double perovskite LiBa2ReO6: calculated and measured properties

Lattice constant a
- calculated, DFT-PBEsol: 8.079 Å
- calculated, DFT-HSE06: 8.118 Å
- calculated, DFT-PBE: 8.192 Å
- calculated, DFT-r2SCAN: 8.123 Å
- experiment: 8.118 Å (cubic ordered perovskite)